Computed values

Crystal	Symmetry	System	Functional	Result
GaAl2AsSb2	P3m1	-1.5% biaxial strain parallel to (0001)	GGA-PBE	strain along the (0001) plane normal 0.737 %
Hf2S (dihafnium sulfide)	P63/mmc	-1.6% biaxial strain parallel to (0001)	GGA-PBE	cell volume per atom 19 Å3/atom
NaLiO	P63/mmc	-	GW (G0W0@PBE)	theoretical minimum vertical band gap 5.848 eV
rock-salt InSe	Fm-3m	-	PBE+D3	cell volume per atom 25 Å3/atom